Simulation summary

Task: estimate the optB88-vdW result for La₂ZnSn (space group Pmm2, no. 25) (remark: doubtful: it includes the strain energy of another functional's geometry).
Answer: formation energy -0.54 eV per atom

Q: What does r2SCAN give for CuBTeSe (space group Cc)?
A: The formation energy is -0.02 eV per atom.

Task: estimate the MACE-MPA-0 (machine-learned potential) result for Sr₂K₂AsPO₈ (space group Amm2, no. 38).
Answer: formation energy -2.50 eV per atom

Q: What does vdW-DF2 give for Zr₂HfGeO₈ (space group I4̄, no. 82)?
A: The formation energy is -3.33 eV per atom.

Q: What does HSE06 give for ScZr₂Al (space group P4/mmm, no. 123)?
A: The formation energy is -0.26 eV per atom.

Q: What does PBEsol give for In2Ga2P3As (space group P3m1)?
A: The formation energy is -0.26 eV per atom.

Q: What does HSE06 give for NbOsAs (space group F4̄3m, no. 216)?
A: The formation energy is -0.54 eV per atom.

Q: What does PBEsol give for Pb₂ZnSn₂S₅ (space group R3̄m, no. 166)?
A: The formation energy is -0.48 eV per atom.

Task: estimate the RPA@PBEsol result for MnCoTe (space group F4̄3m, no. 216) (remark: doubtful: it includes the strain energy of another functional's geometry).
Answer: formation energy -0.13 eV per atom

Task: estimate the PBEsol result for Na₄Be₄As₃P (space group I4mm, no. 107).
Answer: formation energy -0.40 eV per atom

Q: What does r2SCAN give for BaAg₂InSn (space group Imm2, no. 44)?
A: The formation energy is -0.37 eV per atom.

Task: estimate the HSE06 result for BeZnSnPbBi₄ (space group I4̄, no. 82).
Answer: formation energy 0.12 eV per atom

Q: What does PBEsol give for NbW₃Mo₂C₃ (space group P3m1, no. 156)?
A: The formation energy is -0.17 eV per atom.

Q: What does PBEsol give for BaTi₂O₅ (space group Pmmn, no. 59)?
A: The formation energy is -3.17 eV per atom.

Task: estimate the r²SCAN+D3(BJ)-ATM result for MgPd2Ga (space group P63/mmc).
Answer: formation energy -0.64 eV per atom

Q: What does PET-OMAD-S (machine-learned potential) give for BaInSiH (space group P3m1, no. 156)?
A: The formation energy is -0.39 eV per atom.